According to HSE06, a (100)-oriented surface of palladium aluminum antimonide Pd8Al2Sb (C2/m) (6.6 Å film) has a calculated bandgap of 0.0 eV.